First-principles data

When TaNbP2 (Pc, #7) is calculated with LAK, the formation energy is -1.00 eV/atom.

When KMg2Zn2AsO3 (Amm2, #38) is calculated with SevenNet-0 (machine-learned potential), the shear modulus (Hill average) is 23.74 GPa, the Young's modulus (Hill average) is 62.62 GPa and the highest zone-centre vibration of the computed cell is 550.6 cm⁻¹.

We ran HSE06@PBE on ZnMgSeTe (P3m1) and found that its calculated widest gap near the Fermi level is 1.268 eV and its calculated gap between filled and empty levels is 1.268 eV.

When CdHgS2 (100) (Pca2_1, #29) (10.8 Å thin film) is calculated with r2SCAN+D3(BJ), the ionization energy is 6.02 eV.

We ran PBE on AgIr (P4/mmm) and found that its density is 15.46 g/cm³, its mean distance to the nearest neighbour is 2.701 Å, its mean distance from Ir to its 12 nearest neighbours is 2.847 Å and its mean distance from Ag to its 12 nearest neighbours is 2.847 Å.

We ran PBEsol+D3(BJ) on LaSO (110) (Cmce, #64) (8.0 Å thin film) (remark: doubtful: it includes the strain energy of another functional's geometry) and found that its surface energy is 1.30 J/m2.

We ran revPBE on MoCoSi (Pnma, #62) (remark: doubtful: it includes the strain energy of another functional's geometry) and found that its formation energy is -0.45 eV/atom.

When CdIn (010) (Cmmm, #65) (11.8 Å thin film) is calculated with revPBE, the work function is 3.86 eV.

We ran PET-OMat-S (machine-learned potential) on CuSn4 (Ccce, #68) and found that its volume is 25.0 Å³/atom.

When PdNiSi2 (110) (P4mm, #99) (9.1 Å thin film) is calculated with PBE, the density of states within about 0.2 eV of the Fermi level is 0.261 states/eV per atom.

We ran r2SCAN+rVV10 on an atomically thin sheet of β-InSe (P6_3/mmc, #194) (layer count 2) and found that its ionization energy is 5.96 eV.

We ran r2SCAN on a B-on-Zn substitution (next to 4 S) in CdZnSSe (R3m, rhombohedral) (1 in 8) and found that its mean distance from the doped site to its 4 nearest neighbours is 1.965 Å and its change in volume per atom is 2.604 %.